First-principles data

Al on Si's site next to interstitial Ni in diamond cubic Si (space group Fd-3m) (charge 0, spin 1/2, about Cs symmetry, nucleus: Si with 4 Si at 2.34 to 2.36 Å, 4.51 Å from the atom with the most spin, mean of 2 alike) was studied in PBEsol on HSE06 geometries, where its net spin on the atom (in its Voronoi cell) equals 0.019 electrons.
The V_C–P_C complex in 4H-CSi (4H polytype, charge 0, spin 1/2, on the hexagonal site of C and the quasi-cubic site of C, about Cs symmetry, nucleus: Si with 4 C at 1.88 to 1.90 Å, 3.11 Å from the atom with the most spin, mean of 2 alike) was studied in r²SCAN on HSE06 geometries (remark: this charge is never the stable one), where its net spin on the atom (in its Voronoi cell) equals 0.014 electrons.
Within r²SCAN on HSE06 geometries, the N_O–C_O complex in monoclinic HfO2 (space group P21/c, No. 14) (charge 0, spin 1/2, on the O site with 4 Hf at a mean 2.20 Å and the O site with 3 Hf at a mean 2.08 Å, about C1 symmetry, nucleus: C with 1 N at 1.46 Å and 3 Hf at 2.14 to 2.31 Å, part of the defect and with the most spin) (remark: this charge is never the stable one) is found to have a net spin on the atom (in its Voronoi cell) of 0.593 electrons.
The N_O–Mg_Si complex in quartz (O2Si) (space group P3221, No. 154) (charge +1, spin 1, about C1 symmetry, nucleus: Si with 3 O at 1.59 to 1.60 Å and 1 N at 1.93 Å, 1.93 Å from the atom with the most spin) was studied in r²SCAN on HSE06 geometries, where its net spin on the atom (in its Voronoi cell) equals 0.033 electrons.
Within r²SCAN on HSE06 geometries, Ti on Si's site next to interstitial H in beta-Si3N4 (space group P63/m) (charge 0, spin 1/2, about Cs symmetry, nucleus: Si with 4 N at 1.67 to 1.78 Å, 2.81 Å from the atom with the most spin) is found to have a net spin on the atom (in its Voronoi cell) of 0.011 electrons.
Within r²SCAN on HSE06 geometries, B on Ge's site next to a vacancy of Si in zinc-blende SiGe (space group F-43m) (an ordered alloy, charge -1, spin 1, about C3v symmetry, nucleus: Si with 4 Ge at 2.40 to 2.41 Å, 6.2 Å from the atom with the most spin, mean of 6 alike) (remark: the ground state is unsure) is found to have a net spin on the atom (in its Voronoi cell) of 0.019 electrons.